## TiSi2 (Fddd), free-standing 1.24 nm thick (111) film, with a the shortest axis and c the longest, 20 atomic layers, both faces Si-terminated and cut 0.28 Å above the next Si layer, with 4.4 N atoms/nm² adsorbed in an ordered layer on the top face, 300 K, current along [10-1]
PBEsol on rescaled r2SCAN geometries results
remark: not checked against measurements; for the clean film: partly reconstructed from the ideal cut
ratio to the clean film's ballistic conductance (along the same crystal direction): 0.894

## hexagonal molybdenum phosphide (P6̄m2, #187), freestanding 1.13-nm-thick (112̄0)-oriented thin film, slab of 7 atomic layers, ordered N adlayer (5.6 atoms/nm²) on the top surface, 300 K, transport along [11̄00]
RPBE on rescaled r2SCAN geometries results
remark: not checked against measurements; functionals differ widely on its moments; for the clean film: very sensitive to the Fermi level
ratio to the clean film's ballistic conductance (along the same crystal direction): 1.31